First-principles data

hcp Al (P63/mmc), (11-20) surface plane, film thickness 21.5 Å by PBEsol -> density of states within about 0.2 eV of the Fermi level 0.455 states/eV per atom
TiS (P-6m2) by LDA (remark: doubtful) -> density of states within about 0.2 eV of the Fermi level 0.201 states/eV per atom
WNb2CN2 (P3m1), (11-20) surface plane, film thickness 8.8 Å by r2SCAN -> density of states within about 0.2 eV of the Fermi level 0.492 states/eV per atom
L12 AlZr3 by PBEsol -> density of states within about 0.2 eV of the Fermi level 0.724 states/eV per atom, mean Fermi velocity 3.362 10⁵ m/s